vdW-DF-cx predicts that spinel cadmium thiochromite (no spin) has an E − E(FM start) of 1218 meV per Cr atom.

PBEsol gives orthorhombic TaW (No. 65) (-2.25% uniaxial strain along [001]) a DOS within ~0.2 eV of E_F of 0.720 states/eV per atom, an average v_F of 6.589 10⁵ m/s, an E_strained − E_unstrained of 6.182 meV/atom and a uniaxial normal stress (compression negative) of -5.577 GPa.

LDA predicts that orthorhombic Na2MgSe2 (No. 72) has a ΔH_f of -1.1 eV per atom.

LDA predicts that cubic Sc3InB (No. 221) (on the lattice of Sc3InN) has a DOS within ~0.2 eV of E_F of 0.939 states/eV per atom.

PBEsol gives cubic AgPd2Ge (No. 225) a volumetric mass density of 10.83 g cm⁻³, a mean nearest-neighbour distance of 2.696 Å, a cell length a of 6.226 Å and an average distance from the Ag site to its 8 nearest neighbors of 2.696 Å.

HSE06 gives NdTe (Fm-3m) a magnetic moment per atom of 1.6 μB per atom.

HSE06@PBE gives Li2BiNbO6 (R-3) (at 2 GPa) a calculated E_gap of 2.8 eV.

HSE06@PBE gives cubic indium digermanate (In2Ge2O7) (No. 227) a calculated E_gap of 2.7 eV. In the lab, In2Ge2O7 (C2/m) shows a band gap of 4.43 eV.